[HSE06 ΔSCF] amorphous Al2O3 on an amorphous InGaZn4O7 substrate, Al atom (bonded to 4 O at 1.71 to 1.83 Å; 2.0 Å into the amorphous Al2O3 from the interface) in a stack (remark: atoms' shifts narrowly missed their lab check; one small model of the interface; the frozen core made Al's shifts 12% off in test molecules): Al 2p core-level shift with respect to the mean binding energy in the a-Al2O3 interior = -0.31 eV